Computed values

| Crystal | Case | Method | Remark | Result |
|---|---|---|---|---|
| amorphous In-Zn oxide (In:Zn = 5:1) | O atom (bonded to 4 In; to 3 In without the defect; 2.20 Å from the defect) at an O vacancy holding one H (charge +1; as H on metal; the missing O was bonded to 4 In; nearest metals In at 2.2 Å, In at 2.3 Å, In at 2.5 Å, In at 2.7 Å and Zn at 2.9 Å) | HSE06 on r²SCAN geometries | such values missed their lab check; a learned potential made the glass; the sign means little, as η is near 1 | quadrupole coupling C_Q of ¹⁷O -0.79 MHz |
| gas-phase reaction SiI4 + H2S → SiI3(SH) + HI | - | ωB97M-V//PBE0-D3(BJ) | not checked against measurements | reaction enthalpy at 298 K 16.4 kJ/mol; Gibbs energy of reaction at 298 K and 1 bar 11 kJ/mol; Gibbs energy of reaction at 500 K and 1 bar 6 kJ/mol; Gibbs energy of reaction at 700 K and 1 bar 1 kJ/mol |
| single Ti adatom on freestanding single-layer h-BN with an N-centred tetravacancy (central N and its three neighbours removed) | at its final position after adsorption | r²SCAN+rVV10 | - | Bader charge of Ti 2.07 e; Hirshfeld moment of Ti 0.01 μB; net spin moment 2 μB; shortest Ti-N distance 1.88 Å; shortest Ti-B distance 2.58 Å |
| O vacancy in amorphous In–Ga–Zn–O with a cation ratio In:Ga:Zn of 2:1:3 | sample #1 (162 atoms), Fermi level at the CBM, relative to ½O2 | DFT-r2SCAN | a learned potential made the glass; not checked against measurements; corrected for the glass's own relaxation | lowest formation energy plus long-range migration barrier (charge +2) 2.78 eV |